DFT results

With HSE06, we obtain for NiO2 (Fd-3m) (temperature: 300) a lattice thermal conductivity along c at 300 K by the Boltzmann equation in HSE06 of 100.43 W/(m K) and a rise in the lattice thermal conductivity in HSE06 at 300 K with one isotope of each element of 10.5 %.
With r²SCAN, we obtain for the (021) surface of NaCa2PbSe3Br (Pmmm) a surface energy of 0.4 J/m².